DFT results

tetragonal Ba8Zr7VO24 in I4/mmm, no. 139 by r2SCAN0 (remark: the magnetic order is undecided) → maximum on-site magnetic moment 0.83 μB, μ0M 0.00 T, energy gain of the FM state over the most stable alternative spin configuration 0.0 meV per magnetic atom